With r2SCAN+rVV10 with HSE06 band edges, we obtain for an As-on-Se antisite defect in triclinic As2Se3 (P-1) (Wyckoff site 2i, x = 0.23, y = 0.38, z = 0.24) a transition level above valence band (+1/0) of 0.48 eV, a transition level below conduction band (+1/0) of 1.42 eV, a transition level above valence band (0/-1) of 0.89 eV and a transition level below conduction band (0/-1) of 1.01 eV. With HSE06, we obtain for O on the Sb site in cubic RuSbTa (F-43m) (remark: further charges may be stable) a transition level above valence band (0/-1) of 0.55 eV, a transition level below conduction band (0/-1) of 0.75 eV, a transition level above valence band (-1/-3) of 1.06 eV and a transition level below conduction band (-1/-3) of 0.23 eV. With HSE06, we obtain for F on S's site in NdSF (P4/nmm) (remark: further charges may be stable; 4f levels left out) a transition level above valence band (+1/0) of 2.13 eV and a transition level below conduction band (+1/0) of 0.02 eV. With r2SCAN with HSE06 band edges, we obtain for Al on Y's site in cubic Y2O3 (Ia-3) (site 8a at 0 0 0) (remark: further charges may be stable) a transition level above valence band (+1/0) of 1.07 eV and a transition level below conduction band (+1/0) of 4.58 eV. With PBE0, we obtain for a defect pair of Mg on the Sc site and Zr on the Sc site in cubic O3Sc2 a transition level above valence band (+1/0) of 0.85 eV and a transition level above valence band (0/-2) of 5.81 eV. Calculations on the Sn vacancy in orthorhombic AsPSnZn (I2_12_12_1) with HSE06 (remark: further charges may be stable) yield a transition level above valence band (+2/0) of 0.05 eV and a transition level below conduction band (+2/0) of 1.08 eV. Calculations on Cr on the Ga site in tetragonal Ag2AlGaS4 (I-4) with r2SCAN with HSE06 band edges yield a transition level above valence band (+1/0) of 0.90 eV, a transition level below conduction band (+1/0) of 1.81 eV, a transition level above valence band (0/-1) of 1.92 eV and a transition level below conduction band (0/-1) of 0.79 eV. With r2SCAN with HSE06 band edges, we obtain for C on the N site in orthorhombic BeGeN2 (Pna2_1) (Wyckoff position 4a (0.09, 0.63, 0.39)) a transition level above valence band (+1/0) of 0.36 eV, a transition level below conduction band (+1/0) of 4.66 eV, a transition level above valence band (0/-1) of 1.58 eV and a transition level below conduction band (0/-1) of 3.44 eV. Calculations on C on the P site in tetragonal LaOPZn (P4/nmm) with HSE06 (remark: further charges may be stable) yield a transition level above valence band (0/-1) of 0.56 eV and a transition level below conduction band (0/-1) of 0.87 eV. With r2SCAN with HSE06 band edges, we obtain for an O self-interstitial in brownmillerite In2O5Sr2 (remark: further charges may be stable) a transition level above valence band (-1/-2) of 1.00 eV and a transition level below conduction band (-1/-2) of 1.30 eV. With r2SCAN+rVV10 with HSE06 band edges, we obtain for Sb on the Te site in orthorhombic BaS3Te (Pnma) a transition level above valence band (0/-1) of 1.00 eV and a transition level below conduction band (0/-1) of 1.68 eV. With HSE06, we obtain for Pb on the Bi site in kyawthuite (BiO4Sb) a transition level above valence band (+1/0) of 0.74 eV, a transition level below conduction band (+1/0) of 3.55 eV, a transition level above valence band (0/-1) of 1.20 eV and a transition level below conduction band (0/-1) of 3.09 eV. Calculations on P vacancy in MnP4 (Cc) (site 4a at 0.29 0.06 0.52) with r2SCAN with HSE06 band edges (remark: further charges may be stable) yield a transition level above valence band (0/-1) of 1.01 eV, a transition level below conduction band (0/-1) of 0.71 eV, a transition level above valence band (-1/-2) of 1.17 eV, a transition level below conduction band (-1/-2) of 0.55 eV, a transition level above valence band (-2/-3) of 1.58 eV and a transition level below conduction band (-2/-3) of 0.14 eV. With HSE06, we obtain for a defect pair of Ag on the Cd site and As on the Te site in zinc-blende CdTe a transition level above valence band (-1/-2) of 0.99 eV and a transition level below conduction band (-1/-2) of 0.52 eV. Calculations on Cu vacancy in Cu2ZnSiTeS3 (Cm) with HSE06 yield a transition level above valence band (0/-1) of 0.11 eV and a transition level below conduction band (0/-1) of 1.74 eV. Calculations on Eu on the Cu site in orthorhombic BaCuS3Sc (Cmcm) with HSE06 (remark: further charges may be stable) yield a transition level above valence band (+2/+1) of 0.25 eV and a transition level below conduction band (+2/+1) of 1.52 eV. Calculations on the Sb vacancy in monoclinic RbSb2 (C2/m) (Wyckoff site 4i, x = 0.43, y = 0, z = 0.18) with HSE06 yield a transition level above valence band (0/-1) of 0.08 eV and a transition level below conduction band (0/-1) of 0.80 eV. Calculations on the Al vacancy in trigonal AlO6SbSn (P-31c) with HSE06 (remark: further charges may be stable) yield a transition level above valence band (+2/+1) of 0.90 eV, a transition level below conduction band (+2/+1) of 2.66 eV, a transition level above valence band (+1/-1) of 1.19 eV, a transition level below conduction band (+1/-1) of 2.37 eV, a transition level above valence band (-1/-2) of 2.06 eV and a transition level below conduction band (-1/-2) of 1.50 eV. With HSE06, we obtain for Si on the Al site in rhombohedral AlAsCdSe (R3m) a transition level above valence band (+1/0) of 1.99 eV and a transition level below conduction band (+1/0) of 0.02 eV. With HSE06, we obtain for a W-on-Zr antisite defect in cubic O8W2Zr (P2_13) a transition level above valence band (+2/+1) of 2.85 eV, a transition level below conduction band (+2/+1) of 2.33 eV, a transition level above valence band (+1/0) of 3.48 eV, a transition level below conduction band (+1/0) of 1.70 eV, a transition level above valence band (0/-1) of 4.20 eV and a transition level below conduction band (0/-1) of 0.98 eV. Calculations on Mg on Cu's site in CuAuGa2O4 (P-6m2) with HSE06 (remark: further charges may be stable) yield a transition level above valence band (+1/0) of 1.44 eV and a transition level below conduction band (+1/0) of 0.05 eV. Calculations on F on the O site in trigonal Ba3N8O6P6 (P-3) with r2SCAN with HSE06 band edges (remark: further charges may be stable) yield a transition level above valence band (+1/-1) of 2.85 eV and a transition level below conduction band (+1/-1) of 3.17 eV. With r2SCAN+rVV10 with HSE06 band edges, we obtain for the Te vacancy in monoclinic SeTeZn2 (Cm) (Wyckoff position 2a (0.68, 0, 0.54)) (remark: further charges may be stable) a transition level above valence band (+2/0) of 0.90 eV, a transition level below conduction band (+2/0) of 1.21 eV, a transition level above valence band (0/-2) of 1.62 eV and a transition level below conduction band (0/-2) of 0.48 eV. With HSE06, we obtain for Mg on In's site in In2AlN3 (Cmc21) (remark: further charges may be stable) a transition level above valence band (0/-1) of 0.31 eV and a transition level below conduction band (0/-1) of 1.75 eV.